DFT results

an O vacancy in amorphous InGaZnO4 (cooled at 270 K/ps) (168-atom sample no. 1) was studied in HISS + transition-state theory with r2SCAN prefactors (remark: a learned potential made the glass; not checked against measurements; corrected for the glass's own relaxation), where its lg(D / cm² s⁻¹) at 100 °C for q = +2 equals -24.8, its lg(D / cm² s⁻¹) at 200 °C for q = +2 equals -19.7, its lg(D / cm² s⁻¹) at 300 °C for q = +2 equals -16.4 and its lg(D / cm² s⁻¹) at 400 °C for q = +2 equals -14.0.